Computed values

Crystal  Case  Theory  Remark  Result
OH-covered amorphous SiO₂ (4.1 nm⁻²)  etch step (*O)2SiF(OH) + HCl(g) → (*O)2SiClF + H2O(g) (HCl replacing OH), one Si at the site coordinated before the step to F at 1.59 Å and O at 1.59, 1.61 and 1.63 Å, 1.45 nm² simulation cell  rev-vdW-DF2//r2SCAN+rVV10  r2SCAN+rVV10 missed its lab check on barriers; one patch of a glass that a learned potential made; one site of one small amorphous model; the reference surface relaxed to a lower form; the surface is metastable, as it has a lower form  activation energy from the adsorbed state 0.74 eV; E_TS relative to the separated reactants 0.44 eV; barrier for the reverse step, starting from the adsorbed products 0.61 eV; overall activation barrier including product desorption (maximum energy increase from any state to a subsequent one) 0.76 eV
otherwise Cl-passivated Si(001)-(2 × 1) surface  reaction BCl3(g) → BCl2* + Cl* (dissociative adsorption) at the two atoms of one dimer (bare Si and bare Si), A_cell = 2.36 nm²  r2SCAN+rVV10  this method missed its lab check on barriers; a barrierless path may exist  activation energy from the adsorbed state 0.12 eV; energy of the transition state with respect to the infinitely separated reactants -0.20 eV; reverse barrier height 2.08 eV; overall barrier height, max(E_j − E_i) over all states i and later states j 0.12 eV